Computed values

KBiSe2 (space group #127); DFT-PBEsol; electronic density of states near the Fermi level (within about 0.2 eV): 0.486 states/eV per atom; elastic stiffness constant C11: 42.52 GPa; elastic stiffness constant C12: -0.67 GPa; elastic stiffness constant C13: 1.66 GPa; elastic stiffness constant C33: 78.76 GPa; elastic stiffness constant C44: -7.12 GPa
Cu2SnSb (space group #187); vdW-DF2; V/N: 22.9 Å³/atom
Hg3Zn2S5 (space group #160); PET-MAD-S 1.6 (machine-learned potential); modulus of rigidity (Hill average): 18.97 GPa; isotropic Young's modulus in the Voigt–Reuss–Hill (VRH) scheme: 51.58 GPa; elastic stiffness constant C11: 85.69 GPa; elastic stiffness constant C12: 45.27 GPa; elastic stiffness constant C13: 44.25 GPa; elastic stiffness constant C33: 116.9 GPa
MoWAl6 (space group #12); vdW-DF-C09 (remark: doubtful: it includes the strain energy of another functional's geometry); E_f: -0.15 eV per atom
K2CuTlF6 (space group #225); DFT (r2SCAN); density: 4.782 g/cm^3; mean nearest-neighbour (NN) spacing: 2.243 angstrom; unit cell dimension a: 8.614 angstrom; ⟨d⟩ from the K site to its 12 NNs: 3.049 angstrom
ScNi4Li (space group #216), constrained to the ScNi4Cu lattice; hybrid DFT (HSE06); calculated VBM–CBM gap: 0.00 eV
In2BP2As (space group Cm); DFT-PBEsol; V/N: 20.7 Å³/atom
Ru4Co3 (space group I4/mmm); DFT-PBEsol; magnetization M: 0.33 μB per atom
PbCdSnS3 (space group #156); PET-OMAD-S (machine-learned potential); bulk modulus B: 63 GPa
ZnHg4Se2Te3 (space group #12), constrained to the CdHg4Se2Te3 lattice; PBEsol+D3(BJ); electronic density of states near the Fermi level (within about 0.2 eV): 0.480 states/eV per atom
Lu2CuO4 (space group I4/mmm); DFT-PBEsol (remark: without LO-TO splitting); ω_max(Γ): 641 1/cm
RuIrNi3Al5 (space group #99), (001)-plane biaxial strain: +1%; DFT (r2SCAN) (remark: doubtful); E_strain: 1.729 meV/atom
WMo2Ru3 (space group #187); SCAN (remark: doubtful: it includes the strain energy of another functional's geometry); E_f: 0.11 eV per atom
SnMn2SeS2 (space group #12); DFT-PBEsol (remark: not the ground state); E_f: -0.43 eV per atom
HfTe2 (space group #122), constrained to the GeTe2 lattice; DFT-PBEsol; mean nearest-neighbour (NN) spacing: 2.697 angstrom; ⟨d⟩ from the Hf site to its 4 NNs: 2.697 angstrom
He (space group Fm-3m); LDA+SOC; electron band mass: 1.09 mₑ